We ran DFT-PBEsol on Pt3Ge2 (space group Cmcm) (r2SCAN structure, axes a < c < b) and found that its (ρ₀λ)_a, constant mean free path is 9.08 ×10⁻¹⁶ Ω m², its b-axis ρ₀λ figure of merit in the constant-mean-free-path approximation is 17.1 ×10⁻¹⁶ Ω m², its ρλ along the c axis at constant λ is 16.5 ×10⁻¹⁶ Ω m² and its ρλ product (constant mean free path, from the direction-averaged conductivity) is 13.1 ×10⁻¹⁶ Ω m².

We ran LAK on Au<sub>3</sub>Cd (space group Pm-3m) (relaxed using the r2SCAN functional) and found that its ρ₀λ product (constant mean free path approximation) is 8.65 ×10⁻¹⁶ Ω m².

We ran DFT (r2SCAN) on La<sub>2</sub>Ni<sub>2</sub>Zn (space group Immm) (r2SCAN-relaxed structure, a < b < c) and found that its (ρ₀λ)_a, constant mean free path is 12.4 ×10⁻¹⁶ Ω m², its b-axis ρ₀λ figure of merit in the constant-mean-free-path approximation is 14.7 ×10⁻¹⁶ Ω m², its ρλ along the c axis at constant λ is 24.6 ×10⁻¹⁶ Ω m² and its ρλ product (constant mean free path, from the direction-averaged conductivity) is 15.8 ×10⁻¹⁶ Ω m².

We ran hybrid DFT (HSE06) on orthorhombic platinum monogermanide (after r2SCAN structural relaxation, unit cell with b < a < c) and found that its (ρ₀λ)_a, constant mean free path is 17.9 ×10⁻¹⁶ Ω m², its b-axis ρ₀λ figure of merit in the constant-mean-free-path approximation is 16.1 ×10⁻¹⁶ Ω m², its ρλ along the c axis at constant λ is 20.9 ×10⁻¹⁶ Ω m² and its ρλ product (constant mean free path, from the direction-averaged conductivity) is 18.1 ×10⁻¹⁶ Ω m².

When BrMo<sub>3</sub>S<sub>3</sub> (space group R-3) (relaxed using the r2SCAN functional) is calculated with hybrid DFT (HSE06), the (ρ₀λ)_a, constant mean free path is 37.1 ×10⁻¹⁶ Ω m², the ρλ along the c axis at constant λ is 59.2 ×10⁻¹⁶ Ω m² and the ρλ product (constant mean free path, from the direction-averaged conductivity) is 42.4 ×10⁻¹⁶ Ω m².

When Al<sub>2</sub>Pt<sub>3</sub>Sr (space group P6/mmm) (relaxed using the r2SCAN functional) is calculated with r2SCAN + spin-orbit coupling, the (ρ₀λ)_a, constant mean free path is 45.5 ×10⁻¹⁶ Ω m², the ρλ along the c axis at constant λ is 8.09 ×10⁻¹⁶ Ω m² and the ρλ product (constant mean free path, from the direction-averaged conductivity) is 17.9 ×10⁻¹⁶ Ω m².

When Li<sub>2</sub>Si (space group R-3m) (relaxed using the r2SCAN functional) is calculated with DFT-PBEsol, the (ρ₀λ)_a, constant mean free path is 17.6 ×10⁻¹⁶ Ω m², the ρλ along the c axis at constant λ is 59.7 ×10⁻¹⁶ Ω m² and the ρλ product (constant mean free path, from the direction-averaged conductivity) is 23.0 ×10⁻¹⁶ Ω m².

When CPbY<sub>3</sub> (space group Pm-3m) (relaxed using the r2SCAN functional) is calculated with DFT (r2SCAN), the ρ₀λ product (constant mean free path approximation) is 21.9 ×10⁻¹⁶ Ω m².

When Te<sub>4</sub>Zr<sub>5</sub> (space group I4/m) (relaxed using the r2SCAN functional) is calculated with DFT (r2SCAN), the (ρ₀λ)_a, constant mean free path is 24.8 ×10⁻¹⁶ Ω m², the ρλ along the c axis at constant λ is 26.9 ×10⁻¹⁶ Ω m² and the ρλ product (constant mean free path, from the direction-averaged conductivity) is 25.4 ×10⁻¹⁶ Ω m².

When La<sub>3</sub>Pt<sub>4</sub> (space group R-3) (relaxed using the r2SCAN functional) is calculated with r2SCAN + spin-orbit coupling, the (ρ₀λ)_a, constant mean free path is 43.2 ×10⁻¹⁶ Ω m², the ρλ along the c axis at constant λ is 21.1 ×10⁻¹⁶ Ω m² and the ρλ product (constant mean free path, from the direction-averaged conductivity) is 32.0 ×10⁻¹⁶ Ω m².

We ran hybrid DFT (HSE06) on InLaPt<sub>4</sub> (space group F-43m) (relaxed using the r2SCAN functional) and found that its ρ₀λ product (constant mean free path approximation) is 20.4 ×10⁻¹⁶ Ω m².

When CaCu<sub>2</sub>Ge<sub>2</sub> (space group I4/mmm) is calculated with hybrid DFT (HSE06) (remark: not checked against measurements), the (ρ₀λ)_a, constant mean free path is 14.7 ×10⁻¹⁶ Ω m², the ρλ along the c axis at constant λ is 9.66 ×10⁻¹⁶ Ω m² and the product of bulk resistivity and electron mean free path, averaged over current directions, with constant mean free path is 12.5 ×10⁻¹⁶ Ω m².